compound  symmetry  system  method  remark  result
3C-silicon carbide  -  Ge substituting for Si, neutral, defect concentration 1 × 10²⁰ cm⁻³  r²SCAN + T-matrix and Boltzmann transport  this method missed its lab check  mean phonon-defect scattering rate from the mass change alone (2 THz) 0.19 ns⁻¹; mean phonon-defect scattering rate from the mass change alone (3 THz) 1.2 ns⁻¹; mean phonon-defect scattering rate from the mass change alone (4 THz) 5.6 ns⁻¹; mean phonon-defect scattering rate from the mass change alone (6 THz) 100 ns⁻¹; mean phonon-defect scattering rate from the mass change alone (8 THz) 120 ns⁻¹; mean phonon-defect scattering rate from the mass change alone (12 THz) 50 ns⁻¹
monoclinic hafnium oxide  No. 14  Y substituting for Hf, defect charge -1, concentration 1e20 cm⁻³, carrier-phonon scattering not included  HSE06 (partly with r²SCAN force constants) + T-matrix and Boltzmann transport  the same calculation in r2SCAN missed its lab check on dopants that give free carriers; the host's anharmonic force constants fit less well than usual  mean phonon-defect scattering rate from the mass change alone (1.5 THz) 0.28 ns⁻¹; mean phonon-defect scattering rate from the mass change alone (2 THz) 0.92 ns⁻¹; mean phonon-defect scattering rate from the mass change alone (3 THz) 6.5 ns⁻¹; mean phonon-defect scattering rate from the mass change alone (4 THz) 25 ns⁻¹; mean phonon-defect scattering rate from the mass change alone (6 THz) 38 ns⁻¹; mean phonon-defect scattering rate from the mass change alone (8 THz) 48 ns⁻¹
zinc blende Ge₀.₅Si₀.₅  -  Zn substituting for Ge, modeled as ordered, q = -2 defects at 1E20/cm³, no phonon scattering by electrons or holes  PBEsol (partly with r²SCAN force constants) + T-matrix and Boltzmann transport  the same calculation in r2SCAN missed its lab check on dopants that give free carriers; the real, disordered material conducts heat much less well  mean phonon-defect scattering rate from the mass change alone (0.5 THz) 0.00012 ns⁻¹; mean phonon-defect scattering rate from the mass change alone (1 THz) 0.0021 ns⁻¹; mean phonon-defect scattering rate from the mass change alone (1.5 THz) 0.013 ns⁻¹; mean phonon-defect scattering rate from the mass change alone (2 THz) 0.071 ns⁻¹; mean phonon-defect scattering rate from the mass change alone (3 THz) 1.0 ns⁻¹; mean phonon-defect scattering rate from the mass change alone (4 THz) 1.2 ns⁻¹
α-Al2O3  R-3c  Mn on Al's site, charge +1, 3 unpaired electrons, no free-carrier scattering, 1e20 defects/cm³  HSE06 (partly with r²SCAN force constants) + T-matrix and Boltzmann transport  the same calculation in r2SCAN missed its lab check on dopants that give free carriers; leaves out scattering by the defect's spin or reorientation  mean phonon-defect scattering rate from the mass change alone (2 THz) 0.087 ns⁻¹; mean phonon-defect scattering rate from the mass change alone (3 THz) 0.54 ns⁻¹; mean phonon-defect scattering rate from the mass change alone (4 THz) 2.3 ns⁻¹; mean phonon-defect scattering rate from the mass change alone (6 THz) 39 ns⁻¹; mean phonon-defect scattering rate from the mass change alone (8 THz) 69 ns⁻¹; mean phonon-defect scattering rate from the mass change alone (12 THz) 32 ns⁻¹
indium gallium zinc oxide  No. 160  Ti substituting for In, modeled as ordered, q = +1 defects at 1E20/cm³, no phonon scattering by electrons or holes  r²SCAN + T-matrix and Boltzmann transport  this method missed its lab check on dopants that give free carriers; the change in the bonds probably reaches beyond the atoms calculated; the real, disordered material conducts heat much less well  mean phonon-defect scattering rate from the mass change alone (0.5 THz) 0.0051 ns⁻¹; mean phonon-defect scattering rate from the mass change alone (1 THz) 0.076 ns⁻¹; mean phonon-defect scattering rate from the mass change alone (1.5 THz) 0.39 ns⁻¹; mean phonon-defect scattering rate from the mass change alone (2 THz) 0.93 ns⁻¹; mean phonon-defect scattering rate from the mass change alone (3 THz) 11 ns⁻¹; mean phonon-defect scattering rate from the mass change alone (4 THz) 17 ns⁻¹
cubic diamond (carbon)  -  B at a substitutional site, defect charge -1, concentration 1e20 cm⁻³, carrier-phonon scattering not included  PBEsol (partly with r²SCAN force constants) + T-matrix and Boltzmann transport  the same calculation in r2SCAN missed its lab check on dopants that give free carriers  mean phonon-defect scattering rate from the mass change alone (4 THz) 0.00045 ns⁻¹; mean phonon-defect scattering rate from the mass change alone (6 THz) 0.0023 ns⁻¹; mean phonon-defect scattering rate from the mass change alone (8 THz) 0.0079 ns⁻¹; mean phonon-defect scattering rate from the mass change alone (12 THz) 0.048 ns⁻¹; mean phonon-defect scattering rate from the mass change alone (16 THz) 0.25 ns⁻¹; mean phonon-defect scattering rate from the mass change alone (24 THz) 0.94 ns⁻¹
zinc-blende GaAs  F-43m  Cl on As's site, charge +2, no free-carrier scattering, 1e20 defects/cm³  HSE06 (partly with r²SCAN force constants) + T-matrix and Boltzmann transport  the same calculation in r2SCAN missed its lab check on dopants that give free carriers; rough, as a distortion around the defect is nearly unstable  mean phonon-defect scattering rate from the mass change alone (0.5 THz) 0.0033 ns⁻¹; mean phonon-defect scattering rate from the mass change alone (1 THz) 0.057 ns⁻¹; mean phonon-defect scattering rate from the mass change alone (1.5 THz) 0.35 ns⁻¹; mean phonon-defect scattering rate from the mass change alone (2 THz) 2.0 ns⁻¹; mean phonon-defect scattering rate from the mass change alone (3 THz) 8.7 ns⁻¹; mean phonon-defect scattering rate from the mass change alone (4 THz) 2.6 ns⁻¹
diamond cubic silicon  No. 227  Mo at a substitutional site, neutral charge state, spin moment 2 μ_B, defect density 1×10²⁰ cm⁻³  r²SCAN + T-matrix and Boltzmann transport  this method missed its lab check; leaves out scattering by the defect's spin or reorientation  mean phonon-defect scattering rate from the mass change alone (1 THz) 0.17 ns⁻¹; mean phonon-defect scattering rate from the mass change alone (1.5 THz) 1.1 ns⁻¹; mean phonon-defect scattering rate from the mass change alone (2 THz) 5.4 ns⁻¹; mean phonon-defect scattering rate from the mass change alone (3 THz) 150 ns⁻¹; mean phonon-defect scattering rate from the mass change alone (4 THz) 94 ns⁻¹; mean phonon-defect scattering rate from the mass change alone (6 THz) 52 ns⁻¹
wurtzite zinc oxide  No. 186  Ca substituting for Zn, neutral, defect concentration 1 × 10²⁰ cm⁻³  r²SCAN + T-matrix and Boltzmann transport  this method missed its lab check; the longest shear waves are probably too slow  mean phonon-defect scattering rate from the mass change alone (0.5 THz) 0.0018 ns⁻¹; mean phonon-defect scattering rate from the mass change alone (1 THz) 0.027 ns⁻¹
bromellite (beryllium oxide)  -  As substituting for O, defect charge -1, concentration 1e20 cm⁻³, carrier-phonon scattering not included  HSE06 (partly with r²SCAN force constants) + T-matrix and Boltzmann transport  the same calculation in r2SCAN missed its lab check on dopants that give free carriers; the change in the bonds probably reaches beyond the atoms calculated  mean phonon-defect scattering rate from the mass change alone (3 THz) 3.1 ns⁻¹; mean phonon-defect scattering rate from the mass change alone (4 THz) 15 ns⁻¹; mean phonon-defect scattering rate from the mass change alone (6 THz) 270 ns⁻¹; mean phonon-defect scattering rate from the mass change alone (8 THz) 160 ns⁻¹; mean phonon-defect scattering rate from the mass change alone (12 THz) 54 ns⁻¹; mean phonon-defect scattering rate from the mass change alone (16 THz) 75 ns⁻¹
wurtzite aluminum nitride  No. 186  Pb substituting for Al, defect charge -1, concentration 1e20 cm⁻³, carrier-phonon scattering not included  HSE06 (partly with r²SCAN force constants) + T-matrix and Boltzmann transport  the same calculation in r2SCAN missed its lab check on dopants that give free carriers  mean phonon-defect scattering rate from the mass change alone (2 THz) 11 ns⁻¹; mean phonon-defect scattering rate from the mass change alone (3 THz) 260 ns⁻¹; mean phonon-defect scattering rate from the mass change alone (4 THz) 440 ns⁻¹; mean phonon-defect scattering rate from the mass change alone (6 THz) 80 ns⁻¹; mean phonon-defect scattering rate from the mass change alone (8 THz) 57 ns⁻¹; mean phonon-defect scattering rate from the mass change alone (12 THz) 77 ns⁻¹
zinc-blende InP  F-43m  Co on In's site, charge -1, 3 unpaired electrons, no free-carrier scattering, 1e20 defects/cm³  r²SCAN + T-matrix and Boltzmann transport  this method missed its lab check on dopants that give free carriers; leaves out scattering by the defect's spin or reorientation  mean phonon-defect scattering rate from the mass change alone (0.5 THz) 0.012 ns⁻¹; mean phonon-defect scattering rate from the mass change alone (1 THz) 0.24 ns⁻¹; mean phonon-defect scattering rate from the mass change alone (1.5 THz) 1.9 ns⁻¹; mean phonon-defect scattering rate from the mass change alone (2 THz) 12 ns⁻¹; mean phonon-defect scattering rate from the mass change alone (3 THz) 65 ns⁻¹